Computed values

Within rev-vdW-DF2, the reaction Ru(cyclo[CH2CHCHCHCHCH])* → Ru* + cyclo[CH2CHCHCHCHCH]* on Ru(0001) precovered with 9.8 O per nm² (periodic surface cell of 1.02 square nanometres) (remark: this method missed its lab check on clean surfaces' barriers; the barrier may be too high, as the path starts above the reactants' lowest state; the layer rearranges into a higher form than its reference, and a lower one may exist; the clean surface's value is doubtful; DFT didn't follow the whole path; it binds differently on the clean surface) is found to have a ΔΔE_TS (covered − clean, each vs. gas phase) of 2.40 eV. the reaction AlH3(N(CH3)3)* → AlH3* + N(CH3)3* on Mo(110) precovered with 10.7 F per nm² (periodic surface cell of 1.12 square nanometres) was studied in rev-vdW-DF2 (remark: this method missed its lab check on clean surfaces' barriers; the layer has a lower arrangement that the search missed; the barrier may be too high, as the path starts above the reactants' lowest state; the layer rearranges into a higher form than its reference, and a lower one may exist; the clean surface was searched harder than the layer; only an estimate, as no saddle converged), where its ΔΔE_TS (covered − clean, each vs. gas phase) equals 0.68 eV. Within RPBE//rev-vdW-DF2, H$_2$* → 2 H* on CH$_2$CHCH$_2$-precovered Ir(111) (1.9 CH$_2$CHCH$_2$/nm²) (periodic surface cell of 1.03 square nanometres) (remark: the saddle is mainly another motion than the bond's breaking; the clean surface's value is doubtful) is found to have a ΔΔE_TS (covered − clean, each vs. gas phase) of 0.11 eV. Within optB88-vdW//rev-vdW-DF2, the reaction HCl* → Cl* + H* on Rh(111) precovered with 7.0 Cl per nm² (1.01 nm² cell) (remark: the same calculation in rev-vdW-DF2 missed its lab check on clean surfaces' barriers; it binds differently on the clean surface; the clean surface's value is doubtful) is found to have a ΔΔE_TS (covered − clean, each vs. gas phase) of 0.50 eV. Within rev-vdW-DF2, the decomposition of adsorbed SiH$_4$ to adsorbed SiH$_3$ and adsorbed H on silicon-terminated tetragonal MoSi$_2$(112) with 16.9 extra silicon atoms preadsorbed per square nanometer (periodic surface cell of 1.24 square nanometres) (remark: this method missed its lab check on clean surfaces' barriers; the layer has a lower arrangement that the search missed; the surface itself rearranges; counts from the reactant's rearranged layer; it binds differently on the clean surface) is found to have a ΔΔE_TS (covered − clean, each vs. gas phase) of -0.13 eV. Within optB88-vdW//rev-vdW-DF2, the reaction Cu(acac)2* → Cu(acac)* + acac* on Al-terminated θ-CuAl2(001) precovered with 15.9 Al per nm² (1.83 nm² cell, acac: acetylacetonate) (remark: the same calculation in rev-vdW-DF2 missed its lab check on clean surfaces' barriers; the saddle is mainly another motion than the bond's breaking; the clean surface's value is doubtful) is found to have a ΔΔE_TS (covered − clean, each vs. gas phase) of -0.01 eV.